We ran DFT-PBEsol on Gd2Au2In (space group P4/mbm, tetragonal) and found that its V/N is 23.3 Å³/atom.
When Ta7Ni (space group Im-3m, cubic) (+1.5% biaxial strain in the (110) plane) is calculated with DFT-r2SCAN, the mass density is 15.92 g/cm^3, the average nearest-neighbor distance is 2.791 Å, the shortest center-to-vertex distance in the Ta coordination polyhedron is 2.791 Å, the largest Ta–ligand distance in the first coordination shell is 2.852 Å and the perpendicular strain ε⊥ along the (110) normal is -1.816 %.